Computed values

- rhombohedral SrPdCuGa (space group No. 160): r2SCAN meta-GGA ε_1 at 633 nm -7.1, imaginary relative permittivity (2nk) at 633 nm 4.4
- tetragonal Y₂Au₄ZnGa₃ (space group No. 115): r2SCAN meta-GGA ε_1 at 633 nm -8.8, imaginary relative permittivity (2nk) at 633 nm 11
- SrLa3Ru (space group Cmmm): r2SCAN meta-GGA ε_1 at 633 nm -1.2, imaginary relative permittivity (2nk) at 633 nm 17
- Y2Ni5Si4 (space group Fmmm): r2SCAN meta-GGA ε_1 at 633 nm 0.47, imaginary relative permittivity (2nk) at 633 nm 8.7
- YAuAl4Si2 (space group R-3m): r2SCAN meta-GGA ε_1 at 633 nm 14, imaginary relative permittivity (2nk) at 633 nm 20
- PrBe13 (space group Fm-3c): r2SCAN meta-GGA ε_1 at 633 nm 3.1, imaginary relative permittivity (2nk) at 633 nm 15
- Sr2Au6Si (space group Fm-3m): r2SCAN meta-GGA ε_1 at 633 nm -0.78, imaginary relative permittivity (2nk) at 633 nm 15
- hexagonal ordered YTe₀.₅Se₀.₅ (space group No. 194): r2SCAN+rVV10 ε_1 at 633 nm -6.1, imaginary relative permittivity (2nk) at 633 nm 13
- La2NiSb4 (space group P-4m2): r2SCAN+rVV10 ε_1 at 633 nm -0.51, imaginary relative permittivity (2nk) at 633 nm 7.9
- CaYGa2 (space group P4/mmm): r2SCAN meta-GGA ε_1 at 633 nm 2.3, imaginary relative permittivity (2nk) at 633 nm 29
- V2Re (space group I4/mmm): r2SCAN meta-GGA ε_1 at 633 nm 3.7, imaginary relative permittivity (2nk) at 633 nm 27
- Mg2AgAu (space group P4/mmm): r2SCAN meta-GGA ε_1 at 633 nm -23, imaginary relative permittivity (2nk) at 633 nm 11